{"compound": "HfZrPt2Pd4", "space_group": "P4/mmm", "method": "RPA@r2SCAN", "energy of mixing from HfPtPd2 and ZrPtPd2 in the P4/mmm structure [meV/atom]": 3.903}